First-principles data

HISS predicts that an N dangling bond (backed by two Si) with Se in place of the N near the interface of nitrided SiO2 on Si0.75Ge0.25(110) strained to Si (0.2 Å into the Si0.75Ge0.25 from interface 2) (remark: one site in one model; the defect moves or rebonds away from this site; not checked against measurements) has a passivation reaction energy (negative if exothermic) exchanging atoms with trigonal Se and N2 molecules (Fermi level at mid-gap of Si0.75Ge0.25) of 0.73 eV.